Simulation summary

HSE06 on r2SCAN geometries gives the recoil ejection of SiH3 from the surface of initially bare Si(100), with buckled dimers (p(2×2)), then modified (added H: 13.5 per nm²) (kick along the outward normal to the group SiH3 as a whole, which has 1 Si-Si bond to the surface and whose Si lies 0.90 Å below the highest atom, 1.18 nm² cell at 0 K) (remark: the same calculation in r2SCAN missed its lab check on differences between elements' cohesive energies) an unrelaxed removal energy of neutral SiH₃ (all atoms fixed) of 2.98 eV.